Calculated properties

With optB88-vdW//r2SCAN+rVV10, we obtain for trimethylaluminium adsorbed on a full inhibitor layer of acetic acid (bound by AcOH → C2H3O2* + ½ H2; 6.7 per nm²) on bare Cu(111) (1.48 nm² cell) (remark: not checked against measurements) a molecular adsorption energy (negative if bound) of -0.48 eV. Calculations on Mo(CO)6 adsorbed on a full inhibitor layer of butyltrihydroxysilane (bound by Si(nBu)(OH)3 + NH2* → SiC4H11O3* + NH3; 3.4 per nm²), less one molecule per cell, on amorphous Si3N4 with 4.3×10¹⁴ cm⁻² NH2 and 4.3×10¹⁴ cm⁻² NH (in-plane cell area 1.16 nm²) with HSE06-D3(BJ)//r2SCAN+rVV10 (remark: not checked against measurements; one patch of a glass that a learned potential made; the reference layer relaxed to a lower form; the slab has a lower form) yield a molecular adsorption energy (negative if bound) of -0.87 eV. Calculations on H2 adsorbed on methylated amorphous SiO2 (a model of SiOCH), with 2.8 Si-CH3 and 1.4 OH per nm², carrying the product of O-H* + Ru(C6H6)(chd) → O-Ru(C6H6)(chd·H)* (in-plane cell area 1.45 nm²) with r2SCAN+rVV10 (remark: not checked against measurements; one patch of a glass that a learned potential made; the slab may have a lower form) yield a molecular adsorption energy (negative if bound) of -0.07 eV. With optB88-vdW//r2SCAN+rVV10, we obtain for tetrakis(dimethylamido)hafnium adsorbed on a full inhibitor layer of ethanethiol (bound by EtSH + OH* → C2H5S* + H2O; 3.3 per nm²), less one molecule per cell, on amorphous HfO2 surface bearing 6.7 OH groups per nm² (in-plane cell area 1.19 nm²) (remark: not checked against measurements; one patch of a glass that a learned potential made) a molecular adsorption energy (negative if bound) of -1.49 eV. Calculations on pyridine adsorbed on Ru(0001) (clean surface) (in-plane cell area 1.01 nm²) with r2SCAN+rVV10 yield a molecular adsorption energy (negative if bound) of -2.79 eV. With HSE06-D3(BJ)//r2SCAN+rVV10, we obtain for HfCl4 adsorbed on a full inhibitor layer of (dimethylamino)trimethylsilane (bound by SiMe3(NMe2) + H* → SiC3H9* + C2H7N; 2.7 per nm²), less one molecule per cell, on a-MoO3 surface (4.1 OH nm⁻²) representing the native oxide of molybdenum (in-plane cell area 1.46 nm²) (remark: not checked against measurements; one patch of a glass that a learned potential made) a molecular adsorption energy (negative if bound) of -1.09 eV. Calculations on tricarbonyl(trimethylenemethane)ruthenium adsorbed on a full inhibitor layer of butanal (bound by butanal → C4H7O* + ½ H2; 4.0 per nm²), less one molecule per cell, on W(110) (clean surface) (in-plane cell area 1.48 nm²) with optB88-vdW//r2SCAN+rVV10 (remark: not checked against measurements; it binds more strongly between the inhibitors) yield a molecular adsorption energy (negative if bound) of -1.01 eV. With rev-vdW-DF2//r2SCAN+rVV10, we obtain for H2 adsorbed on Cu2O(100) with 5.6 bridging OH/nm² (model of native copper oxide) (in-plane cell area 1.43 nm²) (remark: not checked against measurements) a molecular adsorption energy (negative if bound) of -0.07 eV. With r2SCAN+rVV10, we obtain for bis(ethylcyclopentadienyl)ruthenium adsorbed on a full inhibitor layer of (dimethylamino)trimethylsilane (bound by SiMe3(NMe2) + H* → SiC3H9* + C2H7N; 3.4 per nm²), less one molecule per cell, on amorphous TiO2 surface bearing 4.1 OH groups per nm² (in-plane cell area 1.46 nm²) (remark: not checked against measurements; one patch of a glass that a learned potential made) a molecular adsorption energy (negative if bound) of -0.96 eV. Calculations on bis(tert-butylimido)bis(dimethylamido)molybdenum adsorbed on a full inhibitor layer of bis(dimethylamino)dimethylsilane (bound by SiMe2(NMe2)2 + H* → SiC4H12N* + C2H7N; 1.8 per nm²) on amorphous Al2O3 surface bearing 7.2 OH groups per nm² (in-plane cell area 1.11 nm²) with HSE06-D3(BJ)//r2SCAN+rVV10 (remark: not checked against measurements; crowded by its periodic images; one patch of a glass that a learned potential made; the slab has a lower form) yield a molecular adsorption energy (negative if bound) of -0.76 eV. Calculations on H2O adsorbed on a full inhibitor layer of aniline (bound by aniline + OH* → C6H6N* + H2O; 3.6 per nm²) on wurtzite CoO(0001) with 5.7 bridging OH per nm² (a model of native cobalt oxide) (in-plane cell area 1.40 nm²) with r2SCAN+rVV10 (remark: this method missed its lab check on layers' densities and losses; includes a rearrangement of the surface) yield a molecular adsorption energy (negative if bound) of -0.91 eV. With optB88-vdW//r2SCAN+rVV10, we obtain for (1-ethyl-1,4-cyclohexadiene)(ethylbenzene)ruthenium adsorbed on OH-terminated a-WO3 (4.1 OH/nm²) as a model for tungsten native oxide (in-plane cell area 1.46 nm²) (remark: not checked against measurements; an electron probably moves on adsorption; crowded by its periodic images; may be too low, as electrons probably enter the slab's coarsely sampled conduction band; one patch of a glass that a learned potential made; the adsorbed molecule is an ion) a molecular adsorption energy (negative if bound) of -1.48 eV. With rev-vdW-DF2//r2SCAN+rVV10, we obtain for MoCl5 adsorbed on a full inhibitor layer of hexafluoroacetylacetone (enol) (bound by Hhfac → C5HO2F6* + ½ H2; 2.6 per nm²) on Mo(110) (clean surface) (in-plane cell area 1.54 nm²) (remark: not checked against measurements; the adsorbed precursor has a lower state, perhaps behind a barrier) a molecular adsorption energy (negative if bound) of -0.42 eV. With HSE06-D3(BJ)//r2SCAN+rVV10, we obtain for SiCl4 adsorbed on bare Ge(100), with buckled dimers (p(2×2)) (1.28 nm² cell) (remark: not checked against measurements) a molecular adsorption energy (negative if bound) of -0.63 eV. Calculations on HfI4 adsorbed on amorphous Ta2O5 surface bearing 4.7 OH groups per nm² (in-plane cell area 1.27 nm²) with r2SCAN+rVV10 (remark: not checked against measurements; includes a surface proton's move; one patch of a glass that a learned potential made; the slab has a lower form) yield a molecular adsorption energy (negative if bound) of -2.59 eV. With r2SCAN+rVV10, we obtain for HfCl4 adsorbed on a full inhibitor layer of butanethiol (bound by BuSH + OH* → C4H9S* + H2O; 5.2 per nm²) on amorphous InGaZnO4 surface bearing 6.9 OH groups per nm² (in-plane cell area 1.16 nm²) (remark: not checked against measurements; one patch of a glass that a learned potential made; the slab has a lower form) a molecular adsorption energy (negative if bound) of -0.52 eV.